Simulation summary

* methyl-functionalized amorphous SiO2 (model of SiOCH) with 2.8 Si-CH3/nm² and 1.4 OH/nm², reaction O-H* + Hf(NEtMe)4 → O-Hf(NEtMe)3* + HNEtMe (Hf(NEtMe)4 = tetrakis(ethylmethylamido)hafnium), 1.45 nm² cell, gas at 10 Pa: transition-state theory on ωB97M-V//r2SCAN+rVV10 (remark: r2SCAN+rVV10 missed its lab check on sticking probabilities; an upper limit; no saddle was found; one patch of a glass that a learned potential made; the slab may have a lower form) log10 of the net rate per site in s⁻¹ at 150 °C, for this reaction in the absence of competing ones 4.1, log10 of the net rate per site in s⁻¹ at 250 °C, for this reaction in the absence of competing ones 4.1, log10 of the net rate per site in s⁻¹ at 350 °C, for this reaction in the absence of competing ones 4.0, log10 of the net rate per site in s⁻¹ at 450 °C, for this reaction in the absence of competing ones 4.0